Calculated properties

Compound	Space group	Case	Functional	Remark	Result	experiment
CoHf2	I4/mcm	-	MACE-MPA-0 (machine-learned potential)	-	formation energy per atom -0.30 eV atom⁻¹	-
GaFe7	I4/mmm	-	MACE-MPA-0 (machine-learned potential)	without LO-TO splitting	top zone-centre optical mode 254 cm⁻¹	-
RhNiP	P-62m	-	r²SCAN	-	electronic DOS in a window of about ±0.2 eV centered on the Fermi energy 0.431 states/eV per atom	-
chalcopyrite copper indium diselenide	-	-	r²SCAN	-	lowest Γ-point phonon frequency excluding acoustic modes (imaginary reported as negative) 57.93 cm⁻¹; isotropic average of the lattice thermal conductivity tensor at 300 K 7.418 W m-1 K-1; phonon thermal conductivity perpendicular to the c-axis at 300 K 7.465 W m-1 K-1; mean κ_lat of the monoisotopic crystal at T = 300 K 7.457 W m-1 K-1	thermal conductivity = 3.7 W/(m K) (chalcopyrite, 300 K), thermal conductivity = 3.7 W/(m K) (298 K)
Hg3Zn3SeTe5	P3m1	-	HSE06	-	theoretical VBM–CBM gap 0.43 eV	-
ordered YAs0.75Sb0.25	Cmmm	using the Sc4As3Sb cell parameters	MN12-L	-	theoretical VBM–CBM gap 0.00 eV	-
TiCu2Ga	P4/mmm	-	r²SCAN	-	formation energy per atom -0.17 eV atom⁻¹	-
GaAlCdSe3Te	P1	under biaxial strain of +3% in the (100) plane	r²SCAN	-	volume 28.9 A^3/atom	-
Zn2Mg2STe3	Pmm2	[100] axis strained uniaxially by +2%	r²SCAN	without LO-TO splitting	top zone-centre optical mode 339 cm⁻¹	-
Cd2AgCuBa2S5	Cm	under biaxial strain of +1.5% in the (001) plane	GW (G0W0@r2SCAN)	-	theoretical VBM–CBM gap 1.81 eV	-
Mo5Ta4	P-3m1	-	r²SCAN	-	formation energy per atom -0.20 eV atom⁻¹	-
MgCdZn2Te3Se	Cm	-	PET-OMAD-S (machine-learned potential)	-	bulk modulus B_0 45 GPa	-
PdPtZr2Si2	P-6m2	-	PET-OMAD-S (machine-learned potential)	-	bulk modulus B_0 145 GPa	-
Sn2HfS4Se2	Cm	-	rVV10	-	bulk modulus B_0 34 GPa	-
BaAgZn2Ga	Imm2	at 2 GPa	GGA-PBEsol	without LO-TO splitting	top zone-centre optical mode 188 cm⁻¹	-
Pt8Co	I4/mmm	under biaxial strain of -0.75% in the (001) plane	HSE06	-	electronic DOS in a window of about ±0.2 eV centered on the Fermi energy 0.612 states/eV per atom; spin polarisation near the Fermi level 0.70 %; maximum local spin moment 2.517 μ_B	-